First-principles data

δ-H<sub>3</sub>AlO<sub>3</sub>, (001)-plane biaxial strain: -2% / DFT (PBE) / E(ε) − E(0) 4.986 meV atom⁻¹ / mean in-plane stress σ<sub>∥</sub> (positive = tensile) -5.378 GPa